| crystal | symmetry | system | method | result | measured |
|---|---|---|---|---|---|
| PtAl<sub>4</sub>Si | P4/mmm | - | DFT (r2SCAN) | cell parameter a 4.247 Å; c-axis lattice parameter 5.780 Å | - |
| Cs<sub>2</sub>NiBrCl<sub>5</sub> | I4mm | - | DFT (r2SCAN) | cell parameter a 7.365 Å; c-axis lattice parameter 10.03 Å | - |
| InGa<sub>2</sub>As<sub>3</sub> | C222<sub>1</sub> | substitutional lead impurity at the indium site, 1/4 substitution | DFT (r2SCAN) | cell parameter a 5.873 Å; b lattice parameter 17.47 Å; c-axis lattice parameter 5.852 Å; average nearest-neighbor distance at the 4-coordinate dopant site 2.765 Å; atomic volume change ΔΩ/Ω<sub>0</sub> 1.930 % | - |
| HfNb<sub>2</sub>Ga<sub>3</sub> | P2/m | - | DFT (r2SCAN) | cell parameter a 4.128 Å; b lattice parameter 4.097 Å; c-axis lattice parameter 6.336 Å; D<sub>calc</sub> 9.399 g cm⁻³; mean NN distance 2.828 Å; Hf–neighbour distance averaged over the 12 closest atoms 2.898 Å | - |
| BaAg<sub>2</sub>GeSeTe<sub>3</sub> | P1 | substitutional chlorine impurity at the tellurium site (site 3 of 3), 1/12 substitution | DFT (r2SCAN) | cell parameter a 6.830 Å; b lattice parameter 6.787 Å; c-axis lattice parameter 7.089 Å; average nearest-neighbor distance at the 3-coordinate dopant site 2.993 Å; atomic volume change ΔΩ/Ω<sub>0</sub> -1.460 % | - |
| ordered Cd<sub>0.75</sub>Hg<sub>0.25</sub>S | Pm | substitutional indium impurity at the mercury site, 1/4 substitution | DFT (r2SCAN) | cell parameter a 6.810 Å; b lattice parameter 4.192 Å; c-axis lattice parameter 7.233 Å; average nearest-neighbor distance at the 4-coordinate dopant site 2.508 Å; atomic volume change ΔΩ/Ω<sub>0</sub> 0.994 % | - |
| Zr<sub>3</sub>C<sub>2</sub>O | C2/m | - | DFT (r2SCAN) | cell parameter a 5.721 Å; b lattice parameter 9.912 Å; c-axis lattice parameter 5.740 Å; D<sub>calc</sub> 6.790 g cm⁻³; mean NN distance 2.299 Å; conventional unit-cell parameter β 109.5 ° | - |
| Pt<sub>4</sub>Pd<sub>3</sub>Ni | C2/m | - | DFT (r2SCAN) | cell parameter a 8.743 Å; b lattice parameter 3.870 Å; c-axis lattice parameter 7.773 Å | - |
| WC-type zirconium monotelluride | - | substitutional sulfur impurity at the tellurium site, 1/18 substitution | DFT (r2SCAN) | cell parameter a 3.789 Å; c-axis lattice parameter 3.850 Å; average nearest-neighbor distance at the 6-coordinate dopant site 2.786 Å; atomic volume change ΔΩ/Ω<sub>0</sub> -1.355 % | - |
| PtInF<sub>6</sub> | C2/m | substitutional zinc impurity at the indium site, 1/4 substitution | rVV10 | cell parameter a 5.347 Å; b lattice parameter 8.239 Å; c-axis lattice parameter 5.274 Å; average nearest-neighbor distance at the 6-coordinate dopant site 2.078 Å; atomic volume change ΔΩ/Ω<sub>0</sub> -2.894 % | - |
| Fe | R-3m | - | DFT-PBEsol | cell parameter a 2.425 Å; c-axis lattice parameter 17.39 Å; D<sub>calc</sub> 9.426 g cm⁻³; mean NN distance 2.366 Å; min. internuclear distance 2.346 Å | Fe (bcc, Im-3m): density 7.874 g/cm³ (293 K) |
| TiRuFeGe | F-43m | substitutional silicon impurity at the germanium site, 1/8 substitution | DFT (r2SCAN) | cell parameter a 5.896 Å; average nearest-neighbor distance at the 8-coordinate dopant site 2.525 Å; atomic volume change ΔΩ/Ω<sub>0</sub> -0.536 % | - |